Computed values

With r2SCAN+rVV10, we obtain for a free-standing (010) slab of polar orthorhombic (Pca21) ZrO₂ with 6 cation layers (aluminum substituted for zirconium in the outermost cation layer, 2 Al and 1 oxygen vacancy per 54 Å² (2×1) cell, bare surfaces, polar axis along c) (remark: not checked against measurements) a solution energy relative to corundum and monoclinic ZrO₂ of 0.227 eV per Al and a Δ(E_vac,near − E_vac,far) on doping (faces near to and far from the dopants) of -0.56 eV. Calculations on a freestanding anatase-phase (I41/amd) TiO₂ nanosheet with (101) faces and 6 cation layers (2×1, bare, 1 Al for Ti and 1 interstitial H per cell (39 Å²), dopants in the topmost cation layer) with LDA on r2SCAN+rVV10 geometries (remark: not checked against measurements) yield a solution energy (taking up corundum and H2O and giving off rutile TiO2) of -0.339 eV per Al and a Δ(E_vac,near − E_vac,far) on doping (faces near to and far from the dopants) of -0.58 eV.